Calculated properties

Q: What does ωB97M-V/C-PCM//B3LYP-D4 give for Si-Ge bond breaking by F⁻(aq) in SiGe modeled as a SiH(GeH3)2-GeH3 cluster (associative attack at 1 molar etchant, with 3 more water molecules included explicitly) (remark: this method missed its lab check)?
A: The Gibbs free energy of the reactant complex relative to the separated reactants at 25 °C is 47.1 kJ mol⁻¹, the ΔG_TS1 relative to the sum of the isolated reactants (Si–F bond making, T = 25 °C) is 60.3 kJ mol⁻¹, the Gibbs energy change from the separated reactants to the first intermediate (adduct) at 25 °C is 42.9 kJ mol⁻¹, the G(INT2) − G(separated reactants) at 25 °C (bond broken, new group on the center) is 73.3 kJ mol⁻¹, the Gibbs energy at 25 °C of the third activated complex (formation of the Si–O bond and transfer of hydrogen) taking the separated reactants as zero is 84.4 kJ mol⁻¹ and the Gibbs free energy of the product complex relative to the separated reactants at 25 °C is -10.7 kJ mol⁻¹.

Task: estimate the transition-state theory on PBE0-D3(BJ) result for the gas-phase reaction Ru(allyl)2(CO)2 + NH3 → Ru(allyl)(NH2)(CO)2 + propene (remark: not checked against measurements; the saddle lies below the separated products; the barrier from the reactants' complex may be much higher).
Answer: log10 of the rate per molecule in s⁻¹ at a co-reactant partial pressure of 100 Pa and 200 °C -4.8, log10 of the rate per molecule in s⁻¹ at a co-reactant partial pressure of 100 Pa and 300 °C -3.5 and log10 of the rate per molecule in s⁻¹ at a co-reactant partial pressure of 100 Pa and 400 °C -2.7

Task: estimate the PBEsol+SOC + Landauer transport result for silicon at a Σ7 (321)[-111] symmetrical tilt grain boundary in face-centered cubic iridium (on Ir sites, solute coverage 1.21 atoms/nm²) (remark: the same calculation in r2SCAN missed its lab check on pure metals' clean boundaries; may not be converged).
Answer: increase in resistance-area product over the clean boundary -0.036 fΩ m², resistance–area product (RA) 0.707 fΩ m², average electron reflection coefficient 57.5 % and Landauer conductance per unit area 0.8130 ×10¹⁵ S/m²

Task: estimate the r2SCAN+rVV10 result for a single Cu adatom on the Mo(110) surface whose outermost layer is one-quarter Ge (remark: this method missed its lab check on metal adatoms; the added element's arrangement is assumed).
Answer: E_ad, free-atom reference (negative for exothermic adsorption) -3.420 eV

Task: estimate the PBEsol on HSE06 geometries result for a C-for-O substitution adjacent to a missing O atom in monoclinic ZrO2 (P2_1/c, no. 14) (charge +1, spin 1/2, on the O site with 4 Zr at a mean 2.21 Å and the O site with 3 Zr at a mean 2.09 Å, about C1 symmetry, nucleus: O with 4 Zr at 2.16 to 2.27 Å, 2.62 Å from the atom with the most spin) (remark: this charge is never the stable one).
Answer: a_iso(¹⁷O) -18.1 MHz, A_dip(¹⁷O) (A∥ = A_iso + 2A_dip) -10.0 MHz and site spin magnetisation (Voronoi-cell integration) 0.068 electrons

Q: What does RPBE//rev-vdW-DF2 give for the reaction Ru(C2H5)(Cp)* → Ru(C2H5)* + (Cp)* on Ru(0001)?
A: The transition-state energy relative to the adsorbed reactant is 0.52 eV.

Task: estimate the transition-state theory on optB88-vdW//r2SCAN+rVV10 result for the reaction [C2H2N3]* + Ru(tmm)(CO)3 → [C2H2N3]Ru(tmm)(CO)2* + CO (Ru(tmm)(CO)3 = tricarbonyl(trimethylenemethane)ruthenium) at a full inhibitor layer of 1,2,4-triazole (bound by triazole + NH2* → C2H2N3* + NH3; 3.4 per nm²), less one molecule per cell, on amorphous Si3N4 with 4.3 NH2 and 4.3 NH per nm² (1.16 nm² cell, gas at 10 Pa) (remark: not checked against measurements; from a constrained structure, not a true saddle; its edge-sharing tetrahedra may be unusually reactive; one patch of a glass that a learned potential made; the separated products may be too high; the slab has a lower form; with estimated vibrations).
Answer: lg(r_net / s⁻¹) per site, competing pathways excluded, T = 150 °C -2.2, lg(r_net / s⁻¹) per site, competing pathways excluded, T = 250 °C -1.9 and lg(r_net / s⁻¹) per site, competing pathways excluded, T = 350 °C -1.6

Q: What does r2SCAN+rVV10 give for one Ni atom on a perfect InSe monolayer without a substrate (at the site where it adsorbs) (remark: this method missed its lab check)?
A: The magnitude of z relative to the sheet midplane is 2.41 Å.